Q: What does r2SCAN+SOC give for the (100) surface plane of Zr₂Ta₂WC₅ (C2/m, no. 12) (t_film = 18.4 Å)?
A: The work function φ is 4.27 eV.

Task: estimate the vdW-DF-cx result for a (10-10) slab of Co₃AuSn₂ (thickness t ≈ 11 Å (ordered-cell indices), Bi substitution at the outermost Sn sites).
Answer: work function φ 4.25 eV

Q: What does MS-PBEl give for a (11-20) slab of CaGe₂ (approx. thickness 10 Å, Ba instead of the outermost Ca)?
A: The work function φ is 2.28 eV.

Task: estimate the DFT-PBEsol result for the (101) surface of Tl2WBr6 (I4/m) (5.9 Å film).
Answer: work function φ 4.61 eV

Task: estimate the HISS result for the (101) surface plane of ScPd₅Zn₄ (P4/mmm, no. 123) (t_film = 9.3 Å).
Answer: work function φ 4.10 eV

Task: estimate the mBEEF result for the (100) surface plane of NbPd₂ (I4/mmm, no. 139) (t_film = 6.7 Å).
Answer: work function φ 4.33 eV

Task: estimate the DFT (LDA) result for the (100) surface plane of Ti₅Si (Cmmm, no. 65) (t_film = 9.8 Å).
Answer: work function φ 4.10 eV

Task: estimate the DFT-r2SCAN result for a substitutional Al impurity at the Cd site in a sheet of CdI₂ (site fraction 1/12).
Answer: work function φ 4.22 eV

Task: estimate the DFT (LDA) result for the (110) surface of CeO (Fm-3m) (12.2 Å film).
Answer: work function φ 2.73 eV

Task: estimate the DFT (LDA) result for the (10-10) surface plane of Mg₃Y₃AgZn₂ (P-62m, no. 189) (t_film = 6.5 Å).
Answer: work function φ 2.59 eV

Task: estimate the DFT-HSE06 result for the (110) surface plane of Co₂AgAl₃ (P4/mmm, no. 123) (t_film = 8.0 Å).
Answer: work function φ 4.66 eV

Task: estimate the optB86b-vdW result for the (110) surface plane of MgRuNiAl (F-43m, no. 216) (t_film = 8.4 Å).
Answer: work function φ 4.48 eV

Q: What does DFT-r2SCAN give for the (110) surface plane of Ta₅Mo₃ (P4/mmm, no. 123) (t_film = 11.4 Å)?
A: The work function φ is 4.70 eV.

Q: What does optB88-vdW give for the (111) surface plane of Rh₆Al₂B (Fm-3m, no. 225) (t_film = 4.5 Å)?
A: The work function φ is 5.28 eV.

Task: estimate the optB88-vdW result for the (11-20) surface of SrMg2Pt (R3m) (6.9 Å film).
Answer: work function φ 2.96 eV

Task: estimate the BEEF-vdW result for the (010) surface of Y6BiSe5 (C2/m) (6.1 Å film).
Answer: work function φ 3.15 eV

Task: estimate the DFT (LDA) result for the (110) surface plane of Pd₅Ag (P4/mmm, no. 123) (t_film = 11.7 Å).
Answer: work function φ 5.39 eV

Q: What does DFT-HSE06 give for a (111) film of Ir6Al2B (about 9 Å thick (on the ordered crystal's own axes))?
A: The work function φ is 5.32 eV.

Task: estimate the DFT-PBEsol result for the (101) surface of CdCoOS (P4/nmm) (10.2 Å film).
Answer: work function φ 4.85 eV

Task: estimate the DFT-PBEsol result for the (11-20) surface plane of IrCo₂Ni (P-6m2, no. 187) (t_film = 6.5 Å).
Answer: work function φ 4.69 eV

Task: estimate the DFT-r2SCAN result for the (100) surface plane of BaPt₂As₂ (I4/mmm, no. 139) (t_film = 6.7 Å).
Answer: work function φ 3.84 eV

Q: What does optB86b-vdW give for the (110) surface plane of Ti₃Cu₂Ga (P4/mmm, no. 123) (t_film = 7.9 Å)?
A: The work function φ is 4.11 eV.

Q: What does DFT (LDA) give for the (110) surface plane of SnTe₃ (P4/mmm, no. 123) (t_film = 12.6 Å) (remark: doubtful)?
A: The work function φ is 4.72 eV.

Q: What does BEEF-vdW give for a (10-11) slab of Mo₂O₃ (approx. thickness 10 Å, S instead of the outermost O)?
A: The work function φ is 5.79 eV.

Task: estimate the DFT-HSE06 result for a neutral Ta-on-Hf antisite in a sheet of HfZrTaSe₆ (36-site supercell).
Answer: work function φ 5.13 eV

Task: estimate the DFT-HSE06 result for the (0001) surface plane of Pt₃In (P6₃/mmc, no. 194) (t_film = 6.9 Å).
Answer: work function φ 5.15 eV

Task: estimate the DFT-HSE06 result for a (100) slab of BaIn₃Bi (approx. thickness 7 Å, Al instead of the outermost In).
Answer: work function φ 3.37 eV

Task: estimate the DFT-r2SCAN result for the (110) surface of Hf2NbAg (P4/mmm) (4.8 Å film).
Answer: work function φ 4.10 eV

Q: What does DFT-r2SCAN give for the (110) surface plane of Sc₂FePt (P4/mmm, no. 123) (t_film = 4.5 Å)?
A: The work function φ is 3.15 eV.

Task: estimate the DFT-PBEsol result for a (0001) film of Fe (about 8 Å thick, with In for the outermost Fe).
Answer: work function φ 2.89 eV

Q: What does WC give for the (100) surface of Ag2Al (P4/nmm) (5.7 Å film)?
A: The work function φ is 4.48 eV.

Task: estimate the r2SCAN+D3(BJ) result for the (10-11) surface of Be2Zr (P6/mmm) (9.2 Å film) (remark: doubtful: the cells may differ in a second way, such as a distortion that only some of them made, so their differences needn't come from the stated change).
Answer: work function φ 3.53 eV